Q: What does r²SCAN ΔSCF give for Pb on Cd's site in zinc-blende CdTe (F-43m) (charge +2, atom: Cd with 4 Te at 2.81 to 2.93 Å, 4.7 Å from the defect) (remark: such values missed their lab check, which had only other elements)?
A: The initial-state part of the Cd 3d shift (relative to the perfect crystal) is 0.56 eV.